Calculated properties

MVS predicts that Ca5P8 in C2/m (biaxially strained by +2% in the (001) plane, cell otherwise fixed) has a conduction-band effective mass of 0.51 m_0.
DFT (r2SCAN) predicts that La2Nb2O9Sr in I4/mmm has a conduction-band effective mass of 0.45 m_0.
r2SCAN+D3(BJ) gives C4H12F4O2Se2Sn2 in P-1 (at p = 1 GPa) a conduction-band effective mass of 1.39 m_0.
TASK predicts that I6K2RbTl3 in C2/m has a conduction-band effective mass of 0.60 m_0.
optB88-vdW gives ClCsGeO6 in P312 a conduction-band effective mass of 0.65 m_0.
PBEsol+SOC gives ClO4Sb2Y in P4/mmm a conduction-band effective mass of 0.26 m_0.
r2SCAN+D3(BJ) gives W2MoSe4Te2 in P3m1 (-0.75% biaxial strain in the (0001) plane) a conduction-band effective mass of 0.49 m_0.
rVV10 predicts that C4Cl3CoGeO4 in R3 (at p = 1.5 GPa) has a conduction-band effective mass of 1.88 m_0.
r2SCAN+D3(BJ)-ATM gives InGa3Al2N6 in C222 a conduction-band effective mass of 0.21 m_0.
r2SCAN+D3(BJ) predicts that NSbSe in P21/c (-1% (001) biaxial strain) (remark: doubtful) has a conduction-band effective mass of 0.68 m_0.
SG4 gives C18H8N4O2 in C2/m (at 0.5 GPa) (remark: doubtful) a conduction-band effective mass of 1.55 m_0.
r2SCAN+D3(BJ) predicts that C6H3Cl2NO2 in P21/m has a conduction-band effective mass of 2.46 m_0.
DFT (r2SCAN) predicts that ClF3Si in Cmc21 (at p = 3 GPa) has a conduction-band effective mass of 0.54 m_0.
rVV10 gives C12H8AgN5O3 in C2 (at p = 1 GPa) a conduction-band effective mass of 2.26 m_0.
hybrid DFT (HSE06) gives AlBNP in C2/m (at p = 10 GPa) a conduction-band effective mass of 0.49 m_0.
SCAN gives SSc2Se2 in Immm a conduction-band effective mass of 0.46 m_0.